DFT (PBEsol) run on Y2NiMg in P4/mmm, on the lattice of Y2NiZn finished: DOS near E_F (about ±0.2 eV) = 0.693 states/eV per atom, free-carrier plasma energy averaged over all directions = 4.086 eV, in-plane Drude plasma frequency = 4.323 eV, bare c-axis plasma frequency ω_p,c = 3.566 eV, ρ_0λ averaged over transport directions = 13.71 10⁻¹⁶ Ω m², ρλ perpendicular to the c-axis = 12.27 10⁻¹⁶ Ω m²
MS2 run on PdPtAg10 in C2/m finished: calculated energy gap = 0.00 eV
PET-OMAD-S (machine-learned potential) run on lithium calcium lead bromide Li2CaPbBr6 in R3, No. 146 finished: elastic stiffness c44 = 10.51 GPa, VRH Poisson's ratio = 0.315, polycrystalline longitudinal elastic wave velocity v_l = 2.773 km/s, speed of sound (shear waves, polycrystal) = 1.440 km/s, Debye characteristic temperature from elastic data = 158.4 K
WC run on Ti6Ge2Si in P-62m, No. 189 finished: calculated energy gap = 0.00 eV